First-principles data

protolytic elimination of HF from WOF4 + HBr to form WOBrF3 in the gas phase by ωB97X-D3(BJ) → W-Br distance (new bond in the first product) 2.42 Å, W-Br Mayer bond order (new bond in the first product) 1.12, Hirshfeld charge on the W in the first product 0.89 e, H-F distance (new bond in the second product) 0.93 Å, H-F Mayer bond order (new bond in the second product) 0.97
abstraction reaction WBr5 + GeH3 → WBr4 + GeH3Br in the gas phase by ωB97X-D3(BJ) → W-Br distance (reacting bond in the first reactant) 2.39 Å, W-Br Mayer bond order (reacting bond in the first reactant) 1.20, Hirshfeld charge on the W in the first reactant 0.39 e